Simulation summary

formula & space group & case & functional & remark & result \\
\hline
O interstitial defect near the Al2O3–GaN(0001) interface & - & 0.0 Å into the GaN from interface 2, the N face, (000-1), of GaN against Al2O3, bonded to 3 Ga at charge +2, bonded to 3 Al at charge -2 & HSE06 & one site in one model; its depth differs with its charge & M_tot (spin) for charge state -2 0.00 μ_B; d(O–Al), shortest bond of the O atom, q = -2 1.720 angstrom; IAO-based partial atomic charge on O at total charge -2 -0.92 e \\
pristine copper (100) substrate & - & surface Cu atom (bonded to H and 8 Cu; level with the adsorbate-free surface's top heavy atom; one of 3 alike) beside reacted HCl (split into Cl (on Cu) and H (on Cu)), adsorbate coverage of 0.99 per nm² & r2SCAN+rVV10 & other products may be lower & bond length d(Cu-H) 1.90 angstrom; shortest Cu–Cu bond 2.47 angstrom; max. Cu-Cu bond distance 2.54 angstrom \\
PF3 adsorbed on an IrSi(011) slab (axes b < a < c), Si-terminated and precovered with 16.5 Si per nm² & - & periodic surface cell of 1.57 square nanometres & optB88-vdW//rev-vdW-DF2 & the same calculation in rev-vdW-DF2 missed its lab check on clean surfaces & energy of adsorption (negative = exothermic) -0.38 eV \\
polar orthorhombic (Pca21) Hf0.5Zr0.5O2 with Mg on 6.25% of the cation sites and compensating vacancies on 3.12% of the O sites & - & (111) film at +2% biaxial strain, one quasi-random Hf15Zr15Mg2O62 cell, uniform polarization reversal with oxygen crossing the cation planes, through Pbcm & r2SCAN+rVV10 & this method missed its lab check; real films switch at far lower fields & forward-switching intrinsic Ec, from the steepest gradient of the energy–polarization path 21.9 MV/cm; backward intrinsic coercive field (maximum-slope estimate from the switching path) 16.0 MV/cm \\
the reaction RhF6* + B* → RhF5* + BF* on Rh(111) precovered with 23.8 B per nm² & - & 1.01 nm² cell & r2SCAN+rVV10//rev-vdW-DF2 & the same calculation in rev-vdW-DF2 missed its lab check on clean surfaces' barriers; the surface itself rearranges; the layer rearranges into a lower form than its reference; an adsorbed state may be short-lived; the layer has a lower arrangement that the search missed; the barrier may be too high, as the path starts above the reactants' lowest state; only an estimate, as no saddle converged; the slab's lower magnetic state isn't used; further bonds break past the saddle & reaction barrier referenced to the separately adsorbed reactants 2.10 eV \\
(0001)-oriented β-Si3N4 with surface concentrations of 6.0 × 10¹⁴ NH2/cm² and 6.0 × 10¹⁴ NH/cm² & - & C atom (in a molecule with no bond to the surface; bonded to 2 C and Si) of intact adsorbed SiPh(OMe)3, adsorbate coverage of 0.67 per nm² & HSE06 ΔSCF on r2SCAN+rVV10 geometries & not checked against measurements; less sure, as electrons probably drifted into a level that the hole pulls down & core-level C 1s binding-energy shift (relative to C bonded to 2 C and Si in gaseous SiPh(OMe)3) -0.71 eV \\
gas-phase protolysis Mo(N(CH3)2)4 + CH3CH(CH3)OH → Mo(CH3CH(CH3)O)(N(CH3)2)3 + HN(CH3)2 & - & - & ωB97M-V//ωB97X-D3(BJ) & this method missed its lab check on transition metals' reaction enthalpies & ΔHr(T = 298 K) -23.7 kJ mol⁻¹; reaction Gibbs energy ΔrG at 100 °C and 1 bar -22.5 kJ mol⁻¹; reaction Gibbs energy ΔrG at 200 °C and 1 bar -22.0 kJ mol⁻¹; reaction Gibbs energy ΔrG at 300 °C and 1 bar -21.5 kJ mol⁻¹; reaction Gibbs energy ΔrG at 400 °C and 1 bar -21.0 kJ mol⁻¹ \\
alpha-Al2O3 & R-3c & Be on Al's site, net spin 1 μB at charge 0 and 0 μB at charge -1 & HISS & such values missed their lab check & relaxation energy in charge state 0, from the equilibrium geometry of charge state -1 1.55 eV; HR factor, q = 0, starting at the q = -1 geometry 22; effective vibrational energy ħΩ of the charge 0 state along the 0/-1 configuration coordinate 62 meV; relaxation energy in charge state -1, from the equilibrium geometry of charge state 0 1.70 eV; HR factor, q = -1, starting at the q = 0 geometry 23; effective vibrational energy ħΩ of the charge -1 state along the 0/-1 configuration coordinate 67 meV \\
pristine (110) facet of GaP & - & reaction GeH4(g) → GeH3* + H* (dissociative adsorption; GeH3 goes to the Ga atom and H to the P atom) at two bonded surface atoms (bare Ga and bare P), computational cell spanning 1.25 nm^2 & HSE06-D3(BJ)//r2SCAN+rVV10 & not checked against measurements & adsorption energy E_ads of the reactant (negative = exothermic) -0.50 eV; energy change on forming the product from the separated reactants -0.33 eV; ΔE from the isolated reactants to the product at the lowest-energy site found -1.09 eV \\
substitutional N on an O site with added H near the amorphous SiO2/amorphous InGaZnO4 interface & - & within non-crystalline InGaZnO4, 1.3 Å from interface no. 1 & r²SCAN & one site in one model; not checked against measurements & energy to release H to an interstitial site 6.0 Å into amorphous InGaZnO4, Fermi level at the CBM of amorphous InGaZnO4 1.33 eV \\
monoclinic hafnium oxide & P2_1/c & Al-Al pair (Al_Hf–Al_Hf), net spin moment: 2 μB for charge +2, 1 μB for charge +1 & HSE06 & the same atoms are lower as another defect & generalized coordinate change ΔQ, charge states +2/+1 3.40 amu^½ Å; largest atomic displacement between the +2 and +1 charge states 0.30 angstrom \\
pristine Au(111) slab & - & band of the skeletal bend at N bonded to two Au and two C (mixed with the rock of CH3 bonded to N; the higher in wavenumber of 2 such; one mode per cell) at the reacting site after the step SiMe3(NMe2) → SiMe3* + NMe2*, slab model with a cell area of 1.2 nm² & PBEsol & not checked against measurements; the real surface's full reconstruction is left out; the product may have lower forms & IR intensity per cell from the dynamic dipole normal to the surface 0.2 km/mol \\
4H-SiC(0001), with one OH on each top Si atom & - & band of the Si-O stretch of OH bonded to Hf and Si (2 modes per cell) at the reacting site after the step O-H* + HfCl4 → O-HfCl3* + HCl, 1.0 nm² cell & rev-vdW-DF2 & not checked against measurements; an idealized termination; the product may have lower forms & IR intensity per cell from the dynamic dipole normal to the surface 23 km/mol \\
outward diffusion of F at the stepped Ir(211) surface & - & the most weakly bound atom of an adsorbed layer of 9.6 F atoms/nm² (7 per cell), with the others left on the surface, from its most stable site 2.15 to 4.3 Å deep to that up to 2.15 Å deep & RPBE + harmonic transition-state theory on rescaled rev-vdW-DF2 geometries and vibrations & not checked against measurements; the saddle leads to a state with a displaced host atom & log10 k (k in s⁻¹) at 200 °C 13.0; log10 k (k in s⁻¹) at 300 °C 13.1; log10 k (k in s⁻¹) at 400 °C 13.1 \\
the gas-phase addition WO2Cl2 + HCOOH → WO(HCOO)(OH)Cl2 & - & - & ωB97X-D3(BJ) & - & Hirshfeld charge at the W center of the product 0.78 e \\
Al8SbAs7 & F-43m & interstitial Mo, an ordered alloy & HSE06 & a lower state may be missing; this method missed its lab check on levels & FWHM at 300 K of the luminescence from hole capture by a centre of charge 0 0.26 eV \\
molybdenite (molybdenum disulfide) & P6_3/mmc & Cl-O pair (Cl_S–O_S), 2H polytype, at the measured lattice, charge +1, C3v symmetry, local vibrational mode: the highest of 3 & r²SCAN & - & harmonic wavenumber shift Δν on substituting ¹⁸O for ¹⁶O at the defect's oxygen site -23.0 cm-1 \\
Si2H6 adsorbed on Si-terminated tetragonal WSi2(112) precovered with 9.6 CO per nm² & - & 1.24 nm² cell & rev-vdW-DF2 & the surface itself rearranges; the layer rearranges into a lower form than its reference; an adsorbed state may be short-lived; the layer has a lower arrangement that the search missed; the search may have missed a lower arrangement of the layer; may include a further rebuilding of the surface; the layer is metastable & net QTAIM charge on the adsorbate 0.09 e; adsorption-induced work function shift Δφ -0.34 eV; maximum harmonic vibrational wavenumber of the adsorbate 2190 cm-1 \\
initially bare rutile SnO2(110), after adsorbing 3.1 HBr per nm² & - & 1.29 nm² cell & HSE06//r2SCAN+rVV10 & sensitive to the slab's thickness & highest occupied state of the slab's upper half relative to the vacuum level -7.83 eV; conduction band edge of the slab's upper half on the absolute (vacuum) scale -5.32 eV \\
Cl on O's site in amorphous InGaZnO4 (cooled at 270 K/ps) & - & at an O site originally bonded to Zn at 1.87 Å, Zn at 1.98 Å, In at 2.08 Å, In at 2.22 Å & HSE06 (relaxed in HSE06) & a learned potential made the glass; not checked against measurements; one site in one model; one of its charges may have a lower form; includes a lasting rearrangement of the glass & (1+/1-) level's depth below the conduction band minimum -0.64 eV \\
TS3 of F⁻ attack on the Hf-O bond of the Hf(OH)3-OHf(OH)3 cluster model of HfO2 in aqueous solution & - & 2 further explicit waters, etchant at 1 mol/L, a path on which the metal first binds the new group; at this point: Hf-O breaks and H transfer & B3LYP-D4/C-PCM & - & r(Hf–O_leaving) 3.108 angstrom; abs(ν_imag) 81 cm-1 \\
Si2H6 adsorption on fluorinated rutile-phase TiO2(110) (5.2 F_t and 5.2 F_br per nm²) & - & coverage 0.87 per nm², reacted: split into SiH2F2 (with F2 from the surface, unbound) and SiH4 (unbound), 1 Si-H and 1 Si-Si bonds opened and 1 Si-H bond formed & RPBE-D3//r2SCAN+rVV10 & not checked against measurements; electrons probably enter the slab's conduction band, so it's sensitive to the cell and method; depends on the slab's thickness; the surface is metastable, as it has a lower form; other products may be lower & ΔE_ads, reactive, from the gas phase (exothermic < 0) -2.58 eV \\
wurtzite ZnO & P63mc & Cu on Zn's site next to S on O's site, charge +1, spin 1, about Cs symmetry, nucleus: Cu with 3 O at 1.88 to 1.90 Å and 1 S at 2.24 Å, part of the defect and with the most spin & HSE06 & transition-metal guests' couplings missed their lab check; much of the isotropic part may be the PAW potential's error; the orbital term is left out, and may be large & principal value of A(⁶³Cu) closest to zero -193 MHz; ⁶³Cu principal hyperfine coupling constant (intermediate in magnitude) -208 MHz; ⁶³Cu hyperfine A-tensor eigenvalue with the largest absolute value -343 MHz; core-polarization contribution to the isotropic hyperfine coupling constant of ⁶³Cu -131 MHz \\
one O atom on a free-standing trigonal-prismatic (1H) MoS2 monolayer with one missing S in each face at the closest possible spacing & - & transition-state structure for through-plane transport & RPBE-D3(0) on r2SCAN+rVV10 geometries & bonds of the sheet break open & net spin magnetic moment μs 2 μ_B \\
BeO:Zn (16.7 cat%), layered hexagonal structure with the layers fixed flat & - & fully relaxed Be40Zn8O48 supercell, one special quasi-random structure & LDA & not checked against measurements & lattice parameter a 2.783 angstrom; c-axis lattice parameter 4.819 angstrom \\
reaction WBr5(g) + 5/4 CH3OH(g) → W(s) + 5/4 CO(g) + 5 HBr(g) & - & - & ωB97M(2) with measured sublimation enthalpies & the same calculation in ωB97M-V missed its lab check & enthalpy change of the reaction at 298 K 1.89 eV \\
cubic zinc sulfide & - & Ag replacing Zn (Ag_Zn), chemical potentials referenced to the elemental phases & HSE06 & a lower state may be missing; not checked against measurements & E_form (EF at midgap) 2.03 eV; q minimizing the formation energy E_f(q) at EF = Eg/2 above the VBM -1 e; energy of formation for net charge +1 with the electron chemical potential at the VBM 2.96 eV; energy of formation for net charge 0 with the electron chemical potential at the VBM 3.05 eV; energy of formation for net charge -1 with the electron chemical potential at the VBM 3.72 eV \\
interstitial O near the a-HfO2/a-Al2O3 interface & - & 0.9 Å into the amorphous HfO2 from interface 1, bonded to 1 Hf + 1 O at charge +2, bonded to 2 Al + 1 Hf at charge -2 & HSE06 & one site in one model; a metastable level; not converged with the cell's size; its depth differs with its charge; this method missed its lab check; includes rebonding & ε_vert(-1→-2) − E_VBM(a-HfO2) 3.41 eV; Franck-Condon relaxation energy in charge state -2 after the vertical transition from -1 2.17 eV; offset ΔQ of the potential energy minima in the configuration coordinate diagram, -1/-2 6.0 amu^½ Å \\
aluminum nitride & - & Li-vacancy pair (Li_Al–V_N), net charge -2, electron spin 1/2, roughly Cs local symmetry & HSE06 & - & total spin-up minus spin-down population of the Al atoms 0.70 electrons; total spin-up minus spin-down population of the Li atoms 0.02 electrons; total spin-up minus spin-down population of the N atoms 0.28 electrons \\
the gas-phase protolysis WH3Cl3 + H2 → WH4Cl2 + HCl & - & - & transition-state theory with Eckart tunneling on ωB97M-V//ωB97X-D3(BJ) & this method missed its lab check on rates; a lower saddle may exist & log10 per-collision reaction probability (HPL, 100 °C) -20.8; log10 per-collision reaction probability (HPL, 200 °C) -17.0; log10 per-collision reaction probability (HPL, 300 °C) -14.6; log10 per-collision reaction probability (HPL, 400 °C) -12.8 \\
the transition state of the gas-phase oxidative addition Cu(acac) + CH3CH2I → Cu(C2H5)(acac)I & - & singlet path; acac: acetylacetonate & ωB97X-D3(BJ) & - & imaginary-mode wavenumber (magnitude) 196 cm-1; net charge of the first reactant fragment from Hirshfeld population analysis -0.03 e \\
gaseous TeEtCl & - & name: chloro(ethyl)tellurium & binary-encounter-Bethe (BEB) theory on G0W0 levels//ωB97X-D3(BJ) & not checked against measurements & total cross section for ionization by electron impact at 10 eV 0.595 Å²; total cross section for ionization by electron impact at 12 eV 1.40 Å²; total cross section for ionization by electron impact at 15 eV 3.48 Å²; total cross section for ionization by electron impact at 20 eV 7.06 Å²; total cross section for ionization by electron impact at 30 eV 11.7 Å²; total cross section for ionization by electron impact at 50 eV 14.8 Å² \\